Computed values

According to DFT (r2SCAN), rutile GeO₂:Mo (P42/mnm) with Mo_Ge on 2.08% of Ge sites, 7.5×10²⁰ cm⁻³ (periodic array of neutral dopants, at the undoped r2SCAN lattice, site symmetry mmm) (remark: not checked against measurements) has a mean bond distance between the molybdenum atom and its first neighbours of 1.985 Å, a smallest first-neighbour distance around molybdenum of 1.968 Å, a longest bond length around Mo of 1.994 Å, a Mo off-center displacement of 0.00 Å, a total magnetic moment per dopant of 2 μB and a mean NN distance dNN of the replaced atom (undoped host) of 1.888 Å.